At the VASP (PBEsol) level, magnesium-doped GaAs (10^17 cm⁻³) codoped with oxygen (10^15 cm⁻³) and grown at T = 400 °C with anion share 0 (remark: an upper limit) shows a log₁₀ of the concentration of compensating charges in cm⁻³ of 12 and a log10 of the solubility limit in cm⁻³ of 10.00.
According to PBE barriers and bonds in kinetic Monte Carlo, rhodium homoepitaxy on the (100) surface at a growth temperature of 500 K and a growth rate of 0.02 ML/s has a log10 of the number of islands per cm² of 12.73 and an exposed seed area fraction after 1 ML of deposition of 11.6 %.
According to HSE06 hybrid DFT, ZnSnF6 in R-3 has a theoretical band gap E<sub>g</sub> of 6.40 eV.
At the DFT (PBE) level, KAu<sub>4</sub>Sn<sub>2</sub> intermetallic in I4/mcm, #140 shows an E<sub>f</sub> of -0.25 eV/atom.